Simulation summary

TaV2Mo2C3 (I4/mmm) was studied in GGA-PBEsol, where its modulus of rigidity equals 143.8 GPa and its Young's modulus of elasticity equals 370 GPa.